Cr6 Ir1 Si1 (space group Pm-3, cubic); r²SCAN; formation energy -0.08 eV per atom
Rh1 Sn2 (space group Cmce, orthorhombic); r²SCAN; spin polarisation of the current, negative for the minority spin 0.0 %; lowest plasma frequency of any direction 1.86 eV; highest plasma frequency of any direction 4.46 eV; resistivity times mean free path 22.7 10⁻¹⁶ Ω m²; resistivity times mean free path, along the best axis 16.8 10⁻¹⁶ Ω m²; resistivity times mean free path, along the worst axis 72.2 10⁻¹⁶ Ω m²
La1 Nb3 Pb1 (space group P4/nmm, tetragonal); r2SCAN with the coupling to phonons; Sommerfeld coefficient γ in r2SCAN 21.97 mJ/(mol K²)
Al1 In1 S4 Si1 (space group Fdd2, orthorhombic); r2SCAN with independent particles and HSE06's gap, where absorption reaches 1 per μm (remark: by direct transitions alone, 0.63 eV above the indirect gap); photon energy at which absorption reaches 1 per μm 3.35 eV